Task: estimate the MS0 result for Pt2In (space group P63/mmc) (+1% biaxial strain in the (0001) plane).
Answer: D(E) averaged from about 0.2 eV below to about 0.2 eV above EF 0.362 states/eV per atom, E(ε) − E(0) 4.552 meV atom⁻¹ and average in-plane normal stress (+ tensile, − compressive) 4.295 GPa

Task: estimate the DFT (LDA) result for Sc2AuTl (space group P4/mmm).
Answer: D(E) averaged from about 0.2 eV below to about 0.2 eV above EF 0.891 states/eV per atom and average vF 3.190 10⁵ m/s

Task: estimate the vdW-DF2 result for Pt3Cu4 (space group R3m, no. 160).
Answer: D(E) averaged from about 0.2 eV below to about 0.2 eV above EF 0.477 states/eV per atom

Q: What does DFT-PBEsol give for RuAu3Al4 (space group P4/mmm, no. 123)?
A: The D(E) averaged from about 0.2 eV below to about 0.2 eV above EF is 0.403 states/eV per atom.

Q: What does vdW-DF-C09 give for MoCu3Co2 (space group P-6m2, no. 187)?
A: The D(E) averaged from about 0.2 eV below to about 0.2 eV above EF is 1.035 states/eV per atom, the spin polarization near EF is -47.09 % and the maximum spin magnetic moment on a single atom is 1.556 μ_B.

Q: What does WC give for Ga3BP2Sb2 (space group Cm) (+4.5% shear strain between [100] and [010])?
A: The D(E) averaged from about 0.2 eV below to about 0.2 eV above EF is 0.055 states/eV per atom.

Task: estimate the rev-vdW-DF2 result for Pt2Te3 (space group R-3m).
Answer: D(E) averaged from about 0.2 eV below to about 0.2 eV above EF 0.295 states/eV per atom

Q: What does DFT-HSE06 give for NiWSb2 (space group P63/mmc, no. 194)?
A: The D(E) averaged from about 0.2 eV below to about 0.2 eV above EF is 0.267 states/eV per atom.

Task: estimate the r2SCAN+rVV10 result for Ni2AgCuIn2 (space group P-6m2, no. 187).
Answer: D(E) averaged from about 0.2 eV below to about 0.2 eV above EF 0.463 states/eV per atom

Q: What does r2SCAN+rVV10 give for MgZrPt4Ga2 (space group Amm2)?
A: The D(E) averaged from about 0.2 eV below to about 0.2 eV above EF is 0.328 states/eV per atom.

Task: estimate the vdW-DF-cx result for V2MoS4Se2 (space group P3m1, no. 156).
Answer: D(E) averaged from about 0.2 eV below to about 0.2 eV above EF 0.449 states/eV per atom, spin polarization near EF -39.78 % and maximum spin magnetic moment on a single atom 0.761 μ_B

Q: What does DFT-HSE06 give for LaGdNi4Ga2 (space group P-6m2) (at 12 GPa)?
A: The D(E) averaged from about 0.2 eV below to about 0.2 eV above EF is 0.421 states/eV per atom, the spin polarization near EF is -0.84 % and the maximum spin magnetic moment on a single atom is 7.065 μ_B.